{"compound": "AlSb (F-43m) with Be replacing 3.12% of the Al atoms (5.4×10²⁰ cm⁻³)", "system": "ordered neutral dopants, r2SCAN+rVV10 lattice parameters of the pristine host, spin-orbit coupling neglected", "method": "HSE06 on r²SCAN geometries", "remark": "not checked against measurements", "penetration of the Fermi level into the valence band [eV]": 0.179, "conduction band minimum relative to the Fermi level [eV]": 1.882}
{"compound": "nickel monoaluminide (NiAl)", "space_group": "No. 221", "system": "vacancy-mediated yttrium diffusion, substituting for Al, as a complex with a vacant Al site", "method": "PBEsol on r²SCAN geometries", "remark": "the same calculation in r2SCAN missed its lab check", "extrinsic diffusion activation energy (fixed vacancy concentration) [eV]": 1.57}
{"compound": "sapphire (aluminum oxide)", "system": "N_{i} defect, spin magnetic moments of 1 and 0 μB in charge states 0 and -1, respectively, metastable in charge state -1", "method": "r²SCAN + one-dimensional multiphonon theory with HSE06 coupling", "remark": "other routes probably dominate; such values missed their lab check badly, and real capture can be far faster", "direct multiphonon hole capture cross-section at room temperature, charge state -1 [cm²]": 3e-18}
{"compound": "indium(III) phosphide (InP)", "space_group": "No. 216", "system": "Ti substituting for In at the P core of a 90° Shockley partial, Burgers vector 1/6⟨112⟩, line along ⟨110⟩, glide plane (111), core structure: glide set, with the double-period reconstruction, one defect per 16.7 Å of line", "method": "dielectric-dependent r²SCAN hybrid on r²SCAN geometries", "remark": "the same calculation in r2SCAN missed its lab check in Si", "dislocation binding energy of the defect with charge 0, positive if attractive [eV]": 0.20}